First-principles data

We ran r2SCAN on Mg_Ti in ordered Hf₀.₇₅Ti₀.₂₅C in C2/m (1 in 6) and found that its density of states within about 0.4 eV of the Fermi level is 0.208 states/eV per atom.

When V_S⁰ (site 5 of 5) in ordered PtS₁.₂₅Te₀.₇₅ in Pm (24-atom cell, from the pure elements) is calculated with PET-OMat-S (machine-learned potential) (remark: doubtful: it includes the strain energy of another functional's geometry), the defect formation energy is 1.56 eV.

When the (110) facet of ordered ScAs₀.₅Sb₀.₅ in P4/mmm (8.4 Å film) is calculated with WC (remark: doubtful), the work function is 4.22 eV.

We ran r²SCAN+D3(BJ) on Bi substituting for S (4-fold site) in AgAlS2 in P3m1 (12.5% Bi) (remark: doubtful) and found that its net spin moment of the cell is 0.375 μB and its largest spin moment on one atom is 0.106 μB.

When V_O⁰ (next to 4 Sc) in Sc₂Ir₂O₇ in Fd3̄m (44-atom cell, from the pure elements) is calculated with r²SCAN+D3(BJ)-ATM, the defect formation energy is 4.64 eV.

We ran mBEEF on Bi_Ca in CaPdF₄ in I4/mcm (1 in 4) (remark: doubtful: it includes the strain energy of another functional's geometry) and found that its substitution energy is 6.47 eV.

When Ag substituting for Cu in Mg4AuCu in I422 (1 in 4) is calculated with LDA (remark: doubtful: it includes the strain energy of another functional's geometry), the substitution energy is -0.20 eV.

When the (110) facet of Pt₅Ge₂ in C2/c (9.9 Å film) is calculated with r2SCAN, the surface energy is 1.72 J/m2.

When V_S⁰ (next to 6 Sr) in Sr₂YS₃ in P3̄m1 (24-atom cell) is calculated with SOGGA, the density of states within about 0.4 eV of the Fermi level is 0.323 states/eV per atom.

We ran r²SCAN+D3(BJ) on Te substituting for Cl (6-fold site) in Cs2InCl5 in P4/mmm (1 in 20) (remark: doubtful) and found that its calculated widest gap near the Fermi level is 1.515 eV and its calculated gap between filled and empty levels is 0.909 eV.

When La₂Pt₄NiGa₃ in C222 is calculated with r²SCAN+SOC, the density of states within about 0.4 eV of the Fermi level is 0.604 states/eV per atom.

We ran WC on the (0001) facet of Ba₃CrN₃ in P6₃/m (8.1 Å film) and found that its work function is 1.37 eV.

We ran PBEsol on HfSn₂SiO₈ in Immm and found that its mean electron mass is 0.30 m_e.

When Si_Be in CsCl-type BeCu (1 in 16) is calculated with LDA, the density of states within about 0.4 eV of the Fermi level is 0.240 states/eV per atom.

When MnNi₅ in Cmmm is calculated with vdW-DF2, the net moment is 0.97 μB/atom.

When the (001) facet of ZrGe₃ in Cmcm (5.7 Å film) is calculated with r2SCAN, the mean distance to the nearest neighbour is 2.563 Å, the distance between the film's outermost nuclei is 4.146 Å and the shortest distance between two atoms is 2.456 Å.